Calculated properties

## the reaction RuO(acac)* → Ru(acac)* + O* on Ru(0001), acac: acetylacetonate
optB88-vdW//rev-vdW-DF2 results
remark: the same calculation in rev-vdW-DF2 missed its lab check
reaction barrier measured from the adsorbed reactant: 0.43 eV